{"compound": "RuAs₃", "space_group": "P1̄", "system": "(001)-oriented surface, 19.3 Å thick layer", "method": "DFT-r2SCAN", "mean NN distance [Å]": 2.405, "slab thickness d between the centres of the outermost atoms [Å]": 18.80, "closest atom–atom distance [Å]": 2.334}
{"compound": "ZnIn8", "space_group": "I4/mmm", "system": "(100) surface, 9.9 Å film", "method": "DFT-PBEsol", "mean NN distance [Å]": 3.038, "slab thickness d between the centres of the outermost atoms [Å]": 8.302, "closest atom–atom distance [Å]": 2.930}